According to r2SCAN, a chromium substitutional on silicon in β-silicon nitride [P6_3/m, #176] (charge state 0, 2 unpaired spins) has a smallest eigenvalue of the on-site force-constant matrix of Cr of 25.3 eV/Å², an on-site force constant of Cr along the intermediate principal axis of 31.8 eV/Å² and a Cr self-force constant along the stiffest principal axis of 33.9 eV/Å².

At the transition-state theory on r²SCAN+rVV10 level, the reaction Si-H + CH3OH → Si-OCH3 + H2 of one molecule with one Si-H bond in a-SiCN:H with 39 at.% H (modeled as Si36N22C28H54) (attack at Si bearing 2 H, 1 N and 1 C, leaving H attached to 1 Si, at one 1.5 Å bond selected for a low-energy TS) (remark: not checked against measurements; the glass is a bond-switching model; may be several orders of magnitude too high; no tunnelling or back reaction) shows a log10 of the rate constant in s⁻¹ from the pre-reaction complex at 25 °C of -12.1 and a reaction rate per bond at 25 °C in equilibrium with a gas reservoir at 1 bar (log10 of the value in s⁻¹) of -12.1.

According to r²SCAN+rVV10, an inhibitor layer of butylphosphonic acid (bound by BuPO3H2 → PC4H10O3* + ½ H2) on clean Pt(111) (surface cell area 1.67 nm²) (remark: this method missed its lab check on layers' densities and losses) has a ΔE_rxn per added molecule, 0 → 0.6 nm⁻² of -1.19 eV, a ΔE_rxn per added molecule, 0.6 → 1.2 nm⁻² of -1.52 eV, a ΔE_rxn per added molecule, 1.2 → 1.8 nm⁻² of -1.53 eV, a ΔE_rxn per added molecule, 1.8 → 2.4 nm⁻² of -0.76 eV, a ΔE_rxn per added molecule, 2.4 → 3 nm⁻² of -0.84 eV and a ΔE_rxn per added molecule, 3 → 3.6 nm⁻² of -0.56 eV.

According to r²SCAN-D4//ωB97X-D3(BJ), the gas-phase dissociative electron attachment e⁻ + SiBr(NMe2)2 → SiBr(NMe2)⁻ + NMe2 (remark: not checked against measurements) has a thermochemical onset at 0 K of 1.43 eV.

According to PBE0-D3(BJ) on r²SCAN+rVV10 geometries, the reaction Si-O + H2 → Si-H + H-O of one molecule with one Si-O bond in bridged organosilica glass (SiCOH) with 25% CH2 and 75% O bridges (simulated as Si32C16O48H32) (a single 1.63 Å bond, picked for its low TS energy, between the attacked Si (bound to 3 O, 1 C) and the leaving O (bound to 2 Si, bond angle 127°)) (remark: barely checked against measurements; the glass is a bond-switching model; probably about 0.2 eV too low, to judge by coupled cluster on molecules; the highest of 2 saddles) has a ΔE‡ (relative to the separated gas molecule and glass) of 2.30 eV and an ETS − E(lowest state of the molecule beside the bond) of 2.39 eV.

At the PBE0-D3(BJ)//ωB97X-D3(BJ) level, electron-induced dipolar dissociation (DD) of an isolated PtS molecule into Pt⁺ and S⁻ (remark: not checked against measurements; includes a large, rough spin-orbit shift) shows a thermochemical onset at 0 K of 10.94 eV.

According to B2GP-PLYP-D3(BJ)//ωB97X-D3(BJ), the gas-phase dissociation furan → C4H3O (SMILES [c]1ccoc1) + H (remark: not checked against measurements) has a 0 K bond dissociation energy of 5.09 eV.

At the ωB97X-D3(BJ) level, the product complex of the gas-phase ligand exchange IrF6 + Zn(C2H5)2 → Ir(C2H5)F5 + Zn(C2H5)F (quartet) shows a spin density summed over the first reactant's atoms of 2.07.

At the PBEsol ΔSCF on r²SCAN+rVV10 geometries level, an Al atom (in CH3Al; bonded to C, and to O and 2 Ru of the surface) of reacted AlHMe2 (split into CH4Al (on O and Ru) and CH3 (on Ru)) on O(2×2)/Ru(0001) surface with hcp-site O at 1/4 ML coverage (areal coverage of 0.99 per square nanometer) (remark: its lab check passed, but had no case like this; its calibration, in a metal, may not carry over; other products may be lower) shows a binding energy of the Al 2p3/2 photoemission line (zero at the Fermi level, calibrated using one measured line) of 73.05 eV.

At the B3LYP-D4/C-PCM level, the aqueous cleavage of the Si-N bond of Si(OH)2-NH in the ring Si(OH)2NH(SiH2NH)3 (a cluster model of silicon nitride) by F⁻ (3 additional explicit H₂O, etchant at 1 mol L⁻¹, associative reaction path) (remark: this method missed its lab check; ωB97M-V's Si-N barriers are far below those from measured etch rates) shows an increase in Gibbs energy at 25 °C across the pair of points setting the barrier in ωB97M-V of 85.9 kJ/mol.

At the RPBE//rev-vdW-DF2 level, a chemisorbed H atom on acac-modified Rh(111) (ligand density 1.3 nm⁻²) (1.57 nm² cell, acac: acetylacetonate) (remark: the same calculation in rev-vdW-DF2 missed its lab check on clean surfaces; the clean surface's cell may differ in width) shows a shift in adsorption energy vs. the clean surface (positive if weaker) of 0.02 eV.

According to HSE06, Bi substituting for Se in free-standing monolayer InSe (remark: such values missed their lab check) has a charge-state transition level (+1/0) referenced to the VBM of 0.17 eV, a charge-state transition level (+1/0) under the CBM of 2.10 eV, a (+1/0) charge transition level relative to the vacuum level of -6.27 eV, a charge-state transition level (0/-1) referenced to the VBM of 0.97 eV, a charge-state transition level (0/-1) under the CBM of 1.29 eV and a (0/-1) charge transition level relative to the vacuum level of -5.46 eV.

At the r2SCAN level, an In atom (bonded to 5 O; 2.51 Å from the defect) at interstitial H (charge +1; as a hydroxyl; nearest metals Zn at 2.4 Å, In at 2.5 Å, Zn at 2.6 Å, In at 2.7 Å and Zn at 2.7 Å) in indium zinc oxide (amorphous, 1 In per 1 Zn) (remark: such values missed their lab check, which had only other elements; a learned potential made the glass; includes a lasting rearrangement of the glass) shows a ¹¹⁵In quadrupolar coupling constant C_Q of -151 MHz and a ηQ of 0.51.

According to r²SCAN with a full core hole, an O atom (neighbours Ga at 1.99 Å (which has 5 O), In at 2.11 Å (6 O), In at 2.15 Å (6 O), In at 2.24 Å (6 O)) in amorphous In-Ga-Zn oxide (In:Ga:Zn = 3:1:1) (defect-free, quenched sample 4, 1 eV broadening, energy scale calibrated to ZnO's measured peak) (remark: such values missed their lab check; a learned potential made the glass) has an O K-edge absorption onset at a cross section of 0.25 Mb of 532.41 eV, a spectral centroid Ec of the oxygen K-edge absorption in the range 528 to 548 eV of 538.43 eV, a location of the 1st of 2 maxima in the O K-edge absorption cross-section of 534.4 eV and an O K-edge absorption peak energy (2nd of 2 peaks) of 538.8 eV.

At the r²SCAN-D4//ωB97X-D3(BJ) level, the gas-phase ion-pair formation e⁻ + HfCl3(OtBu) → HfCl2(OtBu)⁺ + Cl⁻ + e⁻ (remark: not checked against measurements) shows a thermochemical onset at 0 K of 8.66 eV.

According to r²SCAN ΔSCF on r²SCAN+rVV10 geometries, a surface Ni atom (bonded to 4 Si, and to As of the adsorbate; 0.1 Å above the adsorbate-free surface's top heavy atom) beside reacted AsH3 (split into AsH (on Ni and Si) and 2 × H (on Si)) on bare, unpassivated NiSi(010) (space group No. 62, Pnma setting, b shortest) (areal coverage of 0.89 per square nanometer) (remark: its lab check passed, but had no case like this; the thin slab distorts; the surface is metastable, as it has a lower form; other products may be lower) has a binding energy offset of the nickel 2p3/2 photoemission peak from the substrate's own peak of -0.65 eV, an initial-state contribution to the Ni 2p3/2 core-level shift relative to the substrate peak of -0.64 eV and a final-state (screening) contribution to the Ni 2p3/2 binding energy shift from the substrate line of -0.01 eV.